Computed values

Formula, System, Method, net atomic charge of carbon in the Hirshfeld scheme [e], Hirshfeld net atomic charge on each hydrogen [e], net atomic charge of fluorine in the Hirshfeld scheme [e], net atomic charge of iodine in the Hirshfeld scheme [e], Hirshfeld ρs(C), Hirshfeld spin population ρ_spin of each H
gaseous CH2FI⁻, "doublet, in loosely held pieces, anion of: fluoroiodomethane", ωB97X-D3(BJ), -0.06, 0.04, -0.13, -0.89, 0.77, 0.05